DFT results

* cubic antiperovskite La3AlN, at p = 1 GPa: PBE calculated E_gap 0.00 eV